Simulation summary

bare Mo(110) slab, surface Mo atom (bonded to 10 Mo, and to O and S of the adsorbate; 0.1 Å above the adsorbate-free surface's top heavy atom) beside reacted MeSO3H (split into CH3OS (on Mo), O (on Mo) and OH (on Mo)), surface coverage 0.89 nm⁻²
functional: RPBE ΔSCF on r²SCAN+rVV10 geometries
remark: its lab check passed, but had no case like this; other products may be lower
binding energy E_b of the molybdenum 3d5/2 level with respect to the Fermi energy after calibration to one experimental line: 227.91 eV
Mo 3d5/2 CLS relative to the substrate component: 0.02 eV